Computed values

the IrCo4Ni2(11-20) surface (R3m) (6.3 Å thin film) was studied in r²SCAN, where its net magnetic moment μ equals 1.40 Bohr magnetons per atom.

MnPtSe4 (P2/m) was studied in HSE06, where its net magnetic moment μ equals 0.51 Bohr magnetons per atom.

the Co2Pd(10-10) surface (P-62m) (3.9 Å thin film) was studied in r²SCAN, where its net magnetic moment μ equals 1.51 Bohr magnetons per atom.

the HfMnIr2(110) surface (Fm-3m) (4.4 Å thin film) was studied in HSE06, where its net magnetic moment μ equals 1.19 Bohr magnetons per atom.

Within r²SCAN, Nb4VSn2 (R-3m) is found to have a net magnetic moment μ of 0.18 Bohr magnetons per atom.

Within rMS-RPBEl, MnFeCo2As2 (Pmc21) is found to have a net magnetic moment μ of 1.15 Bohr magnetons per atom.

the VRh2Ga(100) surface (I4/mmm) (3.9 Å thin film) was studied in HISS, where its net magnetic moment μ equals 0.45 Bohr magnetons per atom.

CaIrO4 (P21/c) was studied in HSE12s, where its net magnetic moment μ equals 0.17 Bohr magnetons per atom.

HfVSnS6 (Cm) was studied in LDA, where its net magnetic moment μ equals 0.11 Bohr magnetons per atom.

The (110) surface of Sc5CoAg4 (P4/mmm) (9.2 Å film) was studied in r²SCAN, where its net magnetic moment μ equals 0.03 Bohr magnetons per atom.

Within vdW-DF-C09, the Ni8Sb(101) surface (I4/mmm) (12.9 Å thin film) is found to have a net magnetic moment μ of 0.26 Bohr magnetons per atom.

Within HSEsol, a sheet of VTeSe4 (C2/m) (1 layer) is found to have a net magnetic moment μ of 0.17 Bohr magnetons per atom.

Within PBEsol+D3, TbOCl (P4/nmm) is found to have a net magnetic moment μ of 2.00 Bohr magnetons per atom.

Co8NiPt2 (Cm) was studied in SOGGA, where its net magnetic moment μ equals 1.38 Bohr magnetons per atom.

Fe4Pd4Ni (I4/mmm) was studied in r²SCAN, where its net magnetic moment μ equals 1.58 Bohr magnetons per atom.

the Fe4Co(10-10) surface (P-3m1) (8.4 Å thin film) was studied in PBEsol (remark: doubtful), where its net magnetic moment μ equals 0.63 Bohr magnetons per atom.

the NiCu5(10-10) surface (P-3m1) (6.5 Å thin film) was studied in r²SCAN, where its net magnetic moment μ equals 0.09 Bohr magnetons per atom.

Within SCAN+rVV10, ZrMnGe (Pnma) is found to have a net magnetic moment μ of 0.97 Bohr magnetons per atom.

Within HSE06, the Mg2CuAs2O8(001) surface (P-1) (6.2 Å thin film) is found to have a net magnetic moment μ of 0.08 Bohr magnetons per atom.

A thin (10-10)-oriented layer of CrPdP (around 11 Å in thickness) was studied in PBEsol, where its net magnetic moment μ equals 1.04 Bohr magnetons per atom.

Within optPBE-vdW, the U2PN2(10-11) surface (P-3m1) (11.6 Å thin film) is found to have a net magnetic moment μ of 0.46 Bohr magnetons per atom.

Within PBEsol, the CrIr(101) surface (P4/mmm) (6.4 Å thin film) (remark: doubtful) is found to have a net magnetic moment μ of 0.32 Bohr magnetons per atom.

Within PBEsol, NaTmS2 (R-3m) is found to have a net magnetic moment μ of 0.49 Bohr magnetons per atom.

Within r²SCAN, the (100) surface of CoNi2Zn (I4/mmm) (5.3 Å film) is found to have a net magnetic moment μ of 0.75 Bohr magnetons per atom.

Cr4SnS8 (F-43m) was studied in HSE12s, where its net magnetic moment μ equals 0.92 Bohr magnetons per atom.

The (0001) surface of MnNi3 (P63/mmc) (8.1 Å film) was studied in HSE06, where its net magnetic moment μ equals 1.60 Bohr magnetons per atom.

Within PBEsol, the LiUN2(001) surface (I41/amd) (13.8 Å thin film) is found to have a net magnetic moment μ of 0.25 Bohr magnetons per atom.

MnTe4 (P4/mcc) was studied in r²SCAN (remark: not the ground state; doubtful: it relaxed to a cell whose proportions differ from the given one's by over 8%), where its net magnetic moment μ equals 0.86 Bohr magnetons per atom.

the zircon-type HoPO4(110) surface (7.3 Å thin film) was studied in HSE06, where its net magnetic moment μ equals 0.44 Bohr magnetons per atom.

Within SOGGA, the Co3Ag2Al(100) surface (C2/m) (4.1 Å thin film) is found to have a net magnetic moment μ of 0.82 Bohr magnetons per atom.

Within PBEsol, PtFeO2 (R-3m) is found to have a net magnetic moment μ of 0.23 Bohr magnetons per atom.

Within PBEsol, La3MnFeSb3O14 (R-3m) is found to have a net magnetic moment μ of 0.41 Bohr magnetons per atom.